Calculated properties

Crystal; Space group; Theory; Remark; Result; experiment
triclinic F₂N₂O₄Xe(001) surface; #2; r²SCAN+rVV10; -; surface energy 0.16 J/m^2; -
ZrMo3N4; Pm-3m; DFT (r2SCAN); -; "α_sol (flat surface) 36 %; daylight transmittance at a film thickness of 10 nm 31 %; negative of the ratio of the real to the imaginary part of the permittivity at 633 nm 0.67; R at 633 nm 68 %; average interband ε_2 from 800 to 2500 nm 31.6; spectrally averaged (700–1350 nm) volume-normalised absorption of a small nanosphere in water 4.3 μm² per μm³"; -
NaRh6Sb4; P-6m2; r²SCAN+rVV10; -; "G 52 GPa; E-modulus 140 GPa"; -
orthorhombic O₄SnSr₂; #64; DD-r²SCANH with spin-orbit coupling; -; offset of the lowest direct gap above the band gap computed with DD-r²SCANH 0.10 eV; -
thortveitite-type O₇Si₂Y₂; -; HSE06 with spin-orbit coupling where it matters, at 300 K; -; HSE06 hole DOS mass 4.28 m0; -
rhombohedral InLa₃S₆; #148; a fit to the RPA's screening (on r²SCAN's bands); -; inverse screening length μ 1.23 Å⁻¹; -
tetragonal AgAl₃As₂Se₂; #115; full matrix elements in PBEsol, on HSE06's bands; -; "electron mobility μ_e (full matrix elements) 890 cm²/(V s); hole mobility μ_h (full matrix elements) 59 cm²/(V s)"; -
tetragonal BaGeMg; #129; DFT (r2SCAN); -; "crystal density 4.51 g/cm^3; energy above the lowest-energy combination of other phases -102 meV atom⁻¹; E_coh per atom 3.19 eV atom⁻¹; density of states at the Fermi energy 0.08 per eV per atom"; density 4.54 g/cm³ (anti-PbFCl type, directly measured density)
hexagonal Ba₂Bi₂Mn₂O; #194; DFT (r2SCAN); -; formation energy -1.26 eV atom⁻¹; -
HgSbAs; P3m1; DFT (r2SCAN); -; "hyperbolic bandwidth 0.00 eV; C* 5; L* colour parameter 84; redness (a*) -4; b* -3; lowest of the three principal plasma energies 4.71 eV"; -
Hf4C3; C2/m; r²SCAN+rVV10, for the best-conducting or the mean polarisation; above a zero of ε1 at 1.09 eV that is too damped to count; lowest plasmon resonance energy (max-conductivity or avg. polarization) 17.36 eV; -
Cu2CdSiTeS3; Cm; DD-r²SCANH with spin-orbit coupling; -; computed band gap 1.83 eV; -